Computed values

| Compound | Symmetry | Method | Volume-normalised absorption cross-section of a small spherical particle in water over 400–700 nm [μm²/μm³] | Volume-normalised absorption cross-section of a small spherical particle in water over 700–1350 nm [μm²/μm³] |
|---|---|---|---|---|
| tetragonal Zn4CuLa5 | P4/mmm | r2SCAN | 21 | 5.4 |
| trigonal Pt2Rh | P-3m1 | r2SCAN | 9.7 | 1.6 |